With r2SCAN, we obtain for an H atom (of a hydroxyl; nearest O at 1.009 and 1.58 Å; its O has Ga at 1.85 Å (which has 4 O), In at 2.40 Å (5 O), In at 2.46 Å (5 O)) at interstitial H (charge -1; as a hydroxyl; nearest metals Ga at 2.4 Å, Zn at 2.5 Å, In at 2.5 Å, Zn at 3.0 Å and In at 3.0 Å) in amorphous InGaZnO4 of low density (4.75 g/cm³) (remark: such values missed their lab check, which had only other elements; a learned potential made the glass; it may ionize in a larger cell; metals trap two of the electrons, and in HSE06 such forms are almost never as stable as charge +1) a C_Q(²H) of 0.170 MHz and an asymmetry parameter of the nuclear quadrupole interaction of 0.07.